Simulation summary

compound & case & functional & remark & log10 of the Ru(0001)/AlN uptake rate ratio at 150 °C & log10 of the Ru(0001)/AlN uptake rate ratio at 250 °C & log10 of the Ru(0001)/AlN uptake rate ratio at 350 °C \\
\hline
clean Ru(0001) vs. AlN(0001) with 75% of the surface Al atoms terminated by NH₂ and 25% by NH₃ & initial uptake of tricarbonyl(trimethylenemethane)ruthenium after the inhibitor trimethoxy(propyl)silane (100 Pa; a layer with a one-molecule gap in each cell wherever it stays), precursor pressure of 10 Pa & transition-state theory on r2SCAN+rVV10 (no better than guessing on published processes) & this method missed its lab check on sticking probabilities; first steps on ideal surfaces, not a film's selectivity; this approach missed its lab check on selectivity; uptake on AlN may be too low; uptake on Ru(0001) may be too high & 19.8 & 16.8 & 14.6 \\